Computed values

With r²SCANh, we obtain for Ba2Sr6YbS9 (P-31m, #162) a magnetization M of 0.00 μ_B/atom. With r2SCAN, we obtain for the (01-15) surface of TiTa3Re4 (R-3m) a γ_surf of 3.59 J m⁻². With r2SCAN, we obtain for Co3Ni4ZnGa4 (P3m1, #156) a heat of formation of -0.25 eV per atom. With r2SCAN, we obtain for LaNi9Ge4 (I4/mcm, #140) a magnetization M of 0.00 μ_B/atom.